DFT results

rhombohedral ordered GaAs0.5Sb0.5 [R-3m] | PBEsol | energy of formation 0.0 eV per atom
orthorhombic AlBiO4 [Cmmm] | RPA@r²SCAN | energy of formation -1.9 eV per atom
NiCo2Pt [P4/mmm] | RPA@PBEsol (remark: doubtful: it includes the strain energy of another functional's geometry) | energy of formation -0.1 eV per atom
ScV2Ga4 [I4/mmm] | SevenNet-l3i5 (machine-learned potential) | energy of formation -0.4 eV per atom
Pb2Sb2O7 [Imma] | r²SCAN | energy of formation -1.5 eV per atom
Sr2NiAuN [P4/mmm] | LDA | energy of formation -0.8 eV per atom
trigonal Nb2WVC4 [P3m1] | PET-OMat-S (machine-learned potential) | energy of formation -0.2 eV per atom
hexagonal BaPd3Ga2 [P6/mmm] | BEEF-vdW | energy of formation -0.7 eV per atom
orthorhombic HfFe5 [Cmmm] | PBEsol | energy of formation 0.0 eV per atom
trigonal LiScS2 [P-3m1] | LDA | energy of formation -2.1 eV per atom
Co3Ga2Al [P4/mmm] | AM05 | energy of formation -0.5 eV per atom
monoclinic KRbAuBr3I [Pm] | SevenNet-l3i5 (machine-learned potential) | energy of formation -1.2 eV per atom